Simulation summary

| Compound | Symmetry | Functional | Result |
|---|---|---|---|
| Mg2S8VY3 | R-3m | DFT (r2SCAN) | main component V_zz of the EFG tensor at V 6.36 ×10²¹ V/m²; (V_xx − V_yy)/V_zz at the V site 0.61; V quadrupolar coupling constant C_Q (absolute value) 8.00 MHz; position of the highest-frequency peak in the vanadium NQR spectrum 1.65 MHz |
| BaLaInO4 | Pca21 | DFT (r2SCAN) | main component V_zz of the EFG tensor at Ba -12.9 ×10²¹ V/m²; (V_xx − V_yy)/V_zz at the Ba site 0.44; Ba quadrupolar coupling constant C_Q (absolute value) 73.7 MHz; position of the highest-frequency peak in the barium NQR spectrum 38.0 MHz; main component V_zz of the EFG tensor at La 14.0 ×10²¹ V/m²; (V_xx − V_yy)/V_zz at the La site 0.80 |
| Cl3I4Sb3Se | P3m1 | r2SCAN+rVV10 | main component V_zz of the EFG tensor at Sb -14.2 ×10²¹ V/m²; (V_xx − V_yy)/V_zz at the Sb site 0.10; Sb quadrupolar coupling constant C_Q (absolute value) 186 MHz; position of the highest-frequency peak in the antimony NQR spectrum 55.7 MHz; main component V_zz of the EFG tensor at Se -2.71 ×10²¹ V/m²; (V_xx − V_yy)/V_zz at the Se site 0.00 |
| SrMnF6 | R-3m | r2SCAN+U | main component V_zz of the EFG tensor at Sr 1.12 ×10²¹ V/m²; (V_xx − V_yy)/V_zz at the Sr site 0.00; Sr quadrupolar coupling constant C_Q (absolute value) 8.28 MHz; position of the highest-frequency peak in the strontium NQR spectrum 1.38 MHz; main component V_zz of the EFG tensor at Mn -0.51 ×10²¹ V/m²; (V_xx − V_yy)/V_zz at the Mn site 0.00 |